Simulation summary

DFT (r2SCAN) gives a neutral Sc vacancy in Sc2SiSe (Cmcm) (site 4c at 0 0.33 0.25, Sc-rich) a unrelaxed formation energy of 1.90 eV and a change of net moment of 0.0 μB.
r2SCAN+rVV10 gives the neutral point defect Va_P in αII-oxovanadium(V) phosphate (at the P-rich extreme) a unrelaxed formation energy of 16.28 eV and a change of net moment of 1 μB.
r2SCAN with HSE06 band edges predicts that the point defect Sᵢ in rhombohedral beta-cuprous thiocyanate (in equilibrium with the host's decomposition products) has a formation energy with Fermi level in mid gap of 1.35 eV.
DFT (r2SCAN) gives Mg₂BaSi₂O₇ (001) (C2/c) (top layer MgO, then O) a surface energy of 1.31 J/m².
r2SCAN with HSE06 band edges predicts that interstitial Se in chalcopyrite CuAlSe2 (I-42d) has a transition level above valence band (0/-2) of 2.04 eV and a transition level below conduction band (0/-2) of 0.24 eV.
r2SCAN+rVV10 with HSE06 band edges predicts that the point defect Zr_Sn in SnZrS₃ (Pnma) (remark: further charges may be stable) has an emission width at 300 K (hole capture at charge +1) of 0.33 eV.
DD-RSH-CAM predicts that the point defect Va_Au in SnAu₂SrSe₄ (I222) has a transition level above valence band (0/-1) of 0.04 eV and a transition level below conduction band (0/-1) of 1.52 eV.
r2SCAN with HSE06 band edges predicts that the point defect Scᵢ in orthorhombic scandium(III) molybdate (remark: further charges may be stable) has a unpaired electrons (charge +3) of 0.00, a unpaired electrons (charge +2) of 1, a unpaired electrons (charge +1) of 0.00 and a unpaired electrons (charge 0) of 3.